Computed values

Formula, Case, Method, Remark, Result
α-cristobalite SiO2(101) with 4.9 single Si-OH groups per nm², "etch step (*O)3SiF + HF(g) → (*O)2SiF2 + *OH (HF breaking the Si-O back bond, with a neighbouring group of the surface as the proton's relay), periodic surface cell, 1.63 nm² in area", r²SCAN+rVV10, this method missed its lab check on barriers, "Ea from the adsorbed state 1.82 eV; energy of the TS referenced to the separated reactants 1.15 eV; Eb,rev 0.94 eV"
H-terminated Si(110) (one H per surface Si atom), "etch step (*Si)(*SiH)SiF2 + HF(g) + NH3(g) → (*Si)SiF3 + *SiH2 + NH3(g) (HF breaking the Si-Si chain bond, with NH3 as the proton's relay; once the site has reacted with 1 HF), simulation box with 1.25 nm² in-plane area", HSE06-D3(BJ)//r²SCAN+rVV10, r2SCAN+rVV10 missed its lab check on barriers, "activation barrier (from an intermediate) 0.84 eV; ΔE‡ measured from the separated reactants 0.01 eV; transition-state energy relative to the adsorbed products 0.90 eV; overall activation energy (maximum energy rise from any state to any later state, desorption included) 0.94 eV"